Relaxed structures from a DFT study of Nb on Zr's site next to interstitial H in ZrO2 (P21/c)

They can include metastable forms, forms that only their symmetry keeps from distorting, and reference structures, such as a clean host or a free molecule. Many lattices were held, and may come from another functional. Learned potentials proposed many of the starting structures, and made any amorphous part.

A supercell with the defect (1 H, 1 Nb, 48 O and 23 Zr atoms, charge +1, net moment 1 μB), relaxed in r2SCAN:
73
Lattice="-6.0151 5.2249 5.2704 -6.0151 -5.2249 5.2704 3.43 0 10.5114" pbc="T T T"
O -3.541 0.84 3.476
Zr -1.776 -0.194 3.731
Zr -4.661 -2.843 4.164
Zr -4.695 2.393 4.183
O -2.918 -1.758 4.41
O -1.111 1.268 5.141
O -5.707 -1.258 5.355
O -0.612 -1.261 5.382
O -5.775 3.977 5.382
O -3.92 -3.478 6.071
O -3.937 1.764 6.095
Zr -2.188 -2.392 6.359
Nb -7.214 -2.326 6.356
Zr -2.202 2.841 6.352
Zr -5.098 0.24 6.801
Zr 0.03 0.207 6.796
O -3.366 -0.861 7.074
O -6.704 -3.813 7.77
O -6.684 1.352 7.788
O -1.53 1.355 7.774
O -6.19 -1.345 7.982
O -1.048 -1.341 8.015
O -6.222 3.903 8.012
O -4.372 -4.352 8.714
O -9.504 0.85 8.716
O -4.352 0.88 8.72
O 0.779 0.866 8.782
Zr -7.775 -0.219 9.003
Zr -2.627 -0.222 8.998
Zr 2.53 -0.216 8.996
Zr -5.55 -2.829 9.429
Zr -5.551 2.404 9.423
O -8.959 -1.754 9.705
O -3.818 -1.74 9.714
O -3.798 3.482 9.714
O -7.111 1.27 10.412
O -1.888 1.258 10.42
O -6.632 -1.262 10.633
O -1.498 -1.295 10.638
O -4.81 -3.488 11.359
O -4.786 1.741 11.35
O 0.316 1.923 11.517
Zr -3.079 -2.418 11.624
Zr -3.072 2.839 11.629
H -0.095 2.694 11.957
Zr -0.883 0.127 12.086
Zr -11.133 0.238 12.066
Zr -5.97 0.221 12.052
O -9.393 -0.855 12.342
O 0.926 -0.787 12.265
O -4.249 -0.891 12.366
O -4.237 4.368 12.352
O -2.392 -3.888 13.045
O -7.543 1.347 13.043
O -2.419 1.335 13.04
O -7.062 -1.345 13.271
O -1.908 -1.346 13.252
O -1.897 3.864 13.256
O -5.241 0.832 14.005
Zr -8.652 -0.21 14.26
Zr -3.495 -0.208 14.267
Zr -6.42 -2.804 14.637
Zr -6.404 2.392 14.688
O -4.604 -1.798 15.034
O -4.655 3.455 14.951
O -2.835 -3.927 15.681
O -7.984 1.253 15.682
O -2.837 1.275 15.682
O -7.465 -1.286 15.907
O -5.663 1.768 16.627
Zr -3.92 2.842 16.885
Zr -6.827 0.229 17.316
O -5.087 -0.913 17.589

A supercell with the defect (1 H, 1 Nb, 48 O and 23 Zr atoms, charge +1, net moment 1 μB), relaxed in HSE06:
73
Lattice="-6.0151 5.2249 5.2704 -6.0151 -5.2249 5.2704 3.43 0 10.5114" pbc="T T T"
O -3.53 0.861 3.456
Zr -1.78 -0.197 3.731
Zr -4.655 -2.845 4.168
Zr -4.693 2.391 4.185
O -2.931 -1.737 4.435
O -1.099 1.27 5.132
O -5.722 -1.258 5.362
O -0.624 -1.261 5.392
O -5.79 3.977 5.39
O -3.904 -3.502 6.05
O -3.921 1.742 6.071
Zr -2.207 2.846 6.347
Zr -2.189 -2.389 6.357
Nb -7.218 -2.327 6.354
Zr -5.092 0.241 6.803
Zr 0.032 0.211 6.8
O -3.378 -0.883 7.096
O -6.686 -3.816 7.764
O -6.668 1.352 7.78
O -1.517 1.357 7.766
O -6.204 -1.346 7.986
O -1.06 -1.34 8.024
O -6.234 3.903 8.021
O -4.355 -4.329 8.692
O -9.489 0.872 8.694
O -4.335 0.902 8.697
O 0.789 0.887 8.763
Zr -7.778 -0.223 8.997
Zr -2.63 -0.226 8.997
Zr 2.526 -0.218 8.996
Zr -5.545 -2.832 9.43
Zr -5.546 2.4 9.422
O -8.975 -1.728 9.728
O -3.834 -1.718 9.737
O -3.812 3.505 9.737
O -7.096 1.271 10.403
O -1.877 1.255 10.411
O -6.645 -1.264 10.638
O -1.511 -1.296 10.648
O -4.795 -3.512 11.336
O -4.772 1.718 11.327
O 0.322 1.912 11.499
Zr -3.085 -2.415 11.624
Zr -3.08 2.844 11.629
H -0.084 2.681 11.942
Zr -0.886 0.128 12.092
Zr -11.127 0.242 12.07
Zr -5.966 0.223 12.051
O 0.909 -0.812 12.292
O -9.407 -0.878 12.367
O -4.264 -0.914 12.388
O -4.251 4.349 12.375
O -2.378 -3.887 13.04
O -7.529 1.346 13.034
O -2.409 1.333 13.033
O -7.075 -1.343 13.279
O -1.918 -1.342 13.26
O -1.913 3.866 13.265
O -5.226 0.854 13.98
Zr -8.655 -0.213 14.259
Zr -3.498 -0.212 14.266
Zr -6.423 -2.803 14.638
Zr -6.401 2.387 14.69
O -4.615 -1.781 15.049
O -4.67 3.478 14.974
O -2.819 -3.924 15.674
O -7.971 1.253 15.675
O -2.825 1.276 15.674
O -7.477 -1.289 15.916
O -5.649 1.745 16.604
Zr -3.924 2.846 16.883
Zr -6.825 0.233 17.319
O -5.101 -0.931 17.609

A supercell with the defect (1 H, 1 Nb, 48 O and 23 Zr atoms, charge +1, net moment 1 μB), relaxed in PBEsol:
73
Lattice="-6.0151 5.2249 5.2704 -6.0151 -5.2249 5.2704 3.43 0 10.5114" pbc="T T T"
O -3.534 0.849 3.467
Zr -1.776 -0.205 3.732
Zr -4.665 -2.853 4.165
Zr -4.696 2.387 4.181
O -2.925 -1.752 4.421
O -1.108 1.267 5.139
O -5.698 -1.265 5.357
O -0.615 -1.262 5.384
O -5.781 3.978 5.383
O -3.917 -3.486 6.063
O -3.93 1.757 6.086
Zr -2.189 -2.384 6.36
Nb -7.204 -2.316 6.355
Zr -2.202 2.849 6.352
Zr -5.101 0.248 6.802
Zr 0.027 0.215 6.795
O -3.375 -0.87 7.085
O -6.707 -3.809 7.764
O -6.683 1.351 7.788
O -1.528 1.355 7.772
O -6.196 -1.344 7.982
O -1.052 -1.341 8.017
O -6.225 3.902 8.013
O -4.366 -4.344 8.704
O -9.494 0.853 8.707
O -4.344 0.889 8.71
O 0.788 0.878 8.766
Zr -7.772 -0.227 9.007
Zr -2.626 -0.229 8.998
Zr 2.531 -0.223 8.995
Zr -5.551 -2.837 9.43
Zr -5.553 2.396 9.424
O -8.966 -1.746 9.714
O -3.827 -1.732 9.723
O -3.806 3.49 9.722
O -7.108 1.268 10.413
O -1.881 1.256 10.418
O -6.635 -1.263 10.635
O -1.501 -1.295 10.641
O -4.801 -3.498 11.347
O -4.778 1.731 11.339
O 0.329 1.923 11.505
Zr -3.077 -2.41 11.624
Zr -3.071 2.846 11.629
Zr -0.885 0.137 12.088
Zr -11.139 0.246 12.065
Zr -5.972 0.228 12.054
O -9.401 -0.861 12.349
O 0.915 -0.801 12.279
O -4.259 -0.901 12.377
O -4.245 4.359 12.361
O -2.387 -3.887 13.046
O -7.54 1.348 13.042
O -2.416 1.337 13.038
O -7.067 -1.345 13.273
O -1.911 -1.343 13.255
O -1.904 3.865 13.259
O -5.231 0.844 13.993
Zr -8.653 -0.217 14.259
Zr -3.492 -0.216 14.268
Zr -6.422 -2.811 14.637
Zr -6.407 2.383 14.69
O -4.606 -1.789 15.046
O -4.665 3.466 14.963
O -2.846 -3.924 15.686
O -7.981 1.251 15.681
O -2.832 1.274 15.68
O -7.467 -1.288 15.908
O -5.653 1.754 16.616
Zr -3.92 2.847 16.885
H -6.091 -2.503 17.216
Zr -6.829 0.232 17.318
O -5.095 -0.937 17.594

A supercell with the defect (1 H, 1 Nb, 48 O and 23 Zr atoms, charge +1, net moment 1 μB), relaxed in RPBE:
73
Lattice="-6.0151 5.2249 5.2704 -6.0151 -5.2249 5.2704 3.43 0 10.5114" pbc="T T T"
O -3.559 0.809 3.508
Zr -1.773 -0.198 3.73
Zr -4.664 -2.849 4.164
Zr -4.698 2.391 4.183
O -2.898 -1.788 4.38
O -1.123 1.263 5.147
O -5.689 -1.256 5.349
O -0.599 -1.257 5.374
O -5.764 3.981 5.374
O -3.938 -3.449 6.099
O -3.958 1.797 6.126
Zr -2.186 -2.388 6.358
Nb -7.205 -2.323 6.353
Zr -2.2 2.844 6.35
Zr -5.102 0.243 6.801
Zr 0.026 0.21 6.795
O -3.348 -0.832 7.046
O -6.717 -3.808 7.775
O -6.698 1.355 7.793
O -1.544 1.357 7.78
O -6.176 -1.348 7.977
O -1.036 -1.345 8.009
O -6.21 3.898 8.004
O -4.39 -4.384 8.744
O -9.522 0.818 8.745
O -4.371 0.85 8.75
O 0.762 0.841 8.807
Zr -7.772 -0.223 9.004
Zr -2.625 -0.224 8.997
Zr 2.531 -0.218 8.995
Zr -5.55 -2.833 9.43
Zr -5.555 2.402 9.422
O -8.941 -1.785 9.677
O -3.8 -1.771 9.684
O -3.779 3.45 9.683
O -7.123 1.266 10.418
O -1.898 1.257 10.428
O -6.619 -1.259 10.626
O -1.486 -1.29 10.631
O -4.828 -3.459 11.388
O -4.806 1.77 11.379
O 0.311 1.94 11.543
Zr -3.076 -2.416 11.624
Zr -3.071 2.841 11.628
Zr -0.883 0.129 12.087
Zr -11.134 0.24 12.067
Zr -5.974 0.223 12.052
O 0.943 -0.756 12.235
O -4.231 -0.862 12.338
O -9.374 -0.825 12.312
O -4.221 4.396 12.323
O -2.429 1.34 13.046
O -7.555 1.351 13.049
O -2.404 -3.885 13.051
O -1.898 -1.353 13.247
O -1.885 3.86 13.249
O -7.05 -1.351 13.262
O -5.26 0.803 14.035
Zr -8.648 -0.215 14.26
Zr -3.494 -0.211 14.267
Zr -6.423 -2.809 14.639
Zr -6.407 2.389 14.688
O -4.638 3.426 14.922
O -4.591 -1.821 15.013
O -2.851 -3.932 15.688
O -7.996 1.249 15.687
O -2.85 1.27 15.688
O -7.454 -1.281 15.899
O -5.681 1.799 16.657
Zr -3.919 2.845 16.885
H -6.119 -2.499 17.238
Zr -6.828 0.232 17.317
O -5.068 -0.886 17.558
